First-principles data

An O atom (bonded to 2 Ga and 1 Zn; 2.84 Å from the defect) at an O vacancy holding one H (charge -1; as H on metal; the missing O was bonded to 2 In and 1 Ga; nearest metals Ga at 1.8 Å, In at 2.2 Å, In at 2.5 Å, Ga at 3.2 Å and In at 3.5 Å) in low-density a-InGaZnO4 model with ρ = 5.24 g·cm⁻³ was studied in r²SCAN (remark: not checked against measurements; a learned potential made the glass; metals trap two of the electrons, and in HSE06 such forms are almost never as stable as charge +1; includes a lasting rearrangement of the glass; without the cell's charged background, about 0.2 eV higher per unit of positive charge; with the core hole its sign may differ), where its initial-state O 1s binding-energy shift (relative to its element's mean in the defect-free film) equals 0.08 eV and its initial-state O 1s binding-energy shift (relative to the same atom without the defect) equals 0.15 eV.